Computed values

Crystal	Symmetry	System	Functional	Remark	Result
the gas-phase dissociative ionization e⁻ + WHF3 → WHF2⁺ + F + 2 e⁻	-	-	B2GP-PLYP-D3(BJ)//ωB97X-D3(BJ)	not checked against measurements	thermochemical threshold energy at 0 K 13.73 eV
electron-attachment-induced fragmentation of vapor-phase ZrCl₄(OH₂) into ZrCl₃(OH₂)⁻ and neutral Cl	-	-	r2SCAN-D4//ωB97X-D3(BJ)	not checked against measurements; a ground state's spin is unsure	thermochemical threshold energy at 0 K 3.82 eV
clean RuAl(110)	-	C atom (in C14H17Ru; bonded to 3 H and C; one of 2 alike) of reacted Ru(EtCp)2 (split into C14H17Ru (on Al and Ru) and H (on Ru)), surface coverage 1.00 nm⁻²	RPBE ΔSCF on r2SCAN+rVV10 geometries	its lab check passed, but had no case like this; other products may be lower; the hole is probably overscreened in this small cell	core-level C 1s binding energy (from the Fermi level, calibrated to one measured line) 285.17 eV
freestanding (110)-oriented film of rocksalt MgO (Fm-3m, 10 cation layers thick)	-	peroxo groups on both faces, from 2 extra O on each per 50 Å², 2×2 cell	r2SCAN+rVV10	not checked against measurements	mean bond length in cation layer 1 (counted from the surface, mean of both faces) 1.987 Å; mean bond length in cation layer 2 (counted from the surface, mean of both faces) 2.085 Å; mean bond length in cation layer 3 (counted from the surface, mean of both faces) 2.090 Å; mean bond length in cation layer 4 (counted from the surface, mean of both faces) 2.093 Å; mean bond length in cation layer 5 (counted from the surface, mean of both faces) 2.094 Å
Si₀.₅Ge₀.₅(100)-2×1 with 1 ML of H (one on every dimer atom)	-	surface Ge atom (bonded to H and 2 Ge; 0.3 Å above the adsorbate-free surface's top heavy atom) beside intact adsorbed 1,3-dimethylimidazol-2-ylidene, surface coverage 0.82 nm⁻²	HSE06 ΔSCF on r2SCAN+rVV10 geometries	one random arrangement of the alloy; a 3p hole stands in for the 3d one; at best metastable, as a reacted form is lower; a bond of the surface opens	core-level Ge 3d5/2 binding energy (from the vacuum level of the adsorbate-free surface, calibrated to one measured line) 32.89 eV; core-level Ge 3d5/2 binding-energy shift (relative to the substrate's own line) -0.79 eV
gas-phase dissociative electron attachment e⁻ + ZnHMe → ZnMe⁻ + H	-	-	ωB97M-V//ωB97X-D3(BJ)	not checked against measurements	thermochemical threshold energy at 0 K 2.60 eV
elementary step CHCHO* + * → C₂H₂* + O* on Pt(111)	-	-	optB88-vdW//rev-vdW-DF2	the same calculation in rev-vdW-DF2 missed its lab check	activation barrier from the adsorbed reactant 1.76 eV
an isolated pair of neutral Y and Tc atoms	-	lowest electronic state found, classical scattering by the repulsive part of the potential, Y striking Tc at rest, by laboratory energy	scalar-relativistic r2SCAN	not checked against measurements	nuclear stopping cross section (at 191 eV) 426 eV Å²; nuclear stopping cross section (at 572 eV) 855 eV Å²; nuclear stopping cross section (at 1908 eV) 1620 eV Å²; nuclear stopping cross section (at 5724 eV) 2540 eV Å²
a-In–Ga–Zn–O with cation ratio In:Ga:Zn = 5:1:6	-	O atom (bonded to 1 Ga and 2 Zn at 1.83 to 1.98 Å), defect-free quenched configuration #1	r2SCAN with semicore states	such values missed their lab check; a learned potential made the glass	quadrupole coupling C_Q of ¹⁷O -4.15 MHz
β-Si₃N₄(101̄0) (bare starting surface) after loss of 1.5 N/nm² and uptake of 3 Cl per N lost	-	1.32 nm² slab cell	HSE06//r2SCAN+rVV10	a rebuilt layer, which a real surface needn't reach	highest occupied level of the slab's upper half (relative to vacuum) -6.25 eV; lowest unoccupied level of the slab's upper half (relative to vacuum) -2.30 eV
HF adsorbed on Si(111), with one H on each top Si atom	-	coverage 0.87 per nm², intact	HSE06-D3//r2SCAN+rVV10	not checked against measurements	adsorption energy (negative if bound) -0.13 eV
an isolated pair of neutral Y and Hg atoms	-	lowest electronic state found, relative to the separate atoms	scalar-relativistic Hartree-Fock	not checked against measurements	interaction energy (1.4 Å apart) 52.48 eV; interaction energy (1.5 Å apart) 36.51 eV; interaction energy (1.6 Å apart) 25.78 eV; interaction energy (1.8 Å apart) 13.30 eV; interaction energy (2 Å apart) 7.040 eV; interaction energy (2.2 Å apart) 3.785 eV
amorphous HfO2 with 6.7 OH per nm²	-	reaction Mo(C6H6)2 → Mo(C6H6)* + C6H6, 1.19 nm² cell	optB88-vdW//r2SCAN+rVV10	r2SCAN+rVV10 missed its lab check on barriers; a lower path may exist; one patch of a glass that a learned potential made; the saddle covers only part of the step; the saddle may be that of another motion	activation barrier (from the adsorbed state) 1.61 eV
MoOCl₄/RuO₂(110) adsorption system with a bare substrate	-	coverage 0.85 per nm², reacted: split into MoOCl3 (on O and Ru) and Cl (on Ru), 1 Mo-Cl bond opened	rev-vdW-DF2	the same calculation in r2SCAN+rVV10 missed its lab check; other products may be lower	reactive adsorption energy from the gas (negative if exothermic) -3.28 eV
aqueous [BiF3(H2O)2]	-	distorted square pyramidal, singlet	ωB97M-V/SMD//B3LYP-D4 with no outer waters	-	lowest Wiberg bond order from Bi to F 0.47; highest Wiberg bond order from Bi to F 0.52; Wiberg bond order from Bi to water 0.17
LaNi₂AsN	Cmcm	r²SCAN geometry, a < c < b setting	GGA-PBEsol	-	ballistic conductance per area (across the (111) plane) 0.533 ×10¹⁵ S/m²